tetragonal H1 I2 Tl1 in I4/mcm was studied in MACE-MPA-0 (machine-learned potential), where its formation energy equals -0.47 eV/atom.
Within SevenNet-0 (machine-learned potential), tetragonal Be1 Mg3 N2 O1 in P4/mmm is found to have a volume of 10.4 Å³/atom.
Within GGA-PBEsol, tetragonal Cs1 Cu1 Na2 O2 in I4/mmm is found to have a formation energy of -1.11 eV/atom.
Within SCAN+rVV10, CoPdNi4 in P3m1 is found to have a density of states within about 0.2 eV of the Fermi level of 0.879 states/eV per atom, a spin polarisation near the Fermi level of -64.78 % and a largest spin moment on one atom of 1.985 μB.